Calculations on a surface Ni atom (bonded to 6 Al and 4 Ni, and to In of the adsorbate; 0.2 Å below the adsorbate-free surface's top heavy atom; one of 2 alike) beside reacted InMe3 (split into C2H6In (on Al and Ni) and CH3 (on Al and Ni)) on bare NiAl (110) substrate (1.08 nm⁻² coverage) with RPBE ΔSCF on r2SCAN+rVV10 geometries (remark: its lab check passed, but had no case like this; other products may be lower) yield a core-level Ni 2p3/2 binding energy (from the Fermi level, calibrated to one measured line) of 852.78 eV and a core-level Ni 2p3/2 binding-energy shift (relative to the substrate's own line) of -0.10 eV.

Calculations on a surface Ni atom (bonded to H and 5 Si, and to Si of the adsorbate; 0.2 Å above the adsorbate-free surface's top heavy atom) beside intact adsorbed SiH3 on clean NiSi(010) (Pnma setting, b the shortest axis) (0.89 nm⁻² coverage) with RPBE ΔSCF on r2SCAN+rVV10 geometries (remark: its lab check passed, but had no case like this; the thin slab distorts; the surface is metastable, as it has a lower form; its calibration, in a metal, may not carry over; at best metastable, as a reacted form is lower) yield a core-level Ni 2p3/2 binding energy (from the Fermi level, calibrated to one measured line) of 853.14 eV.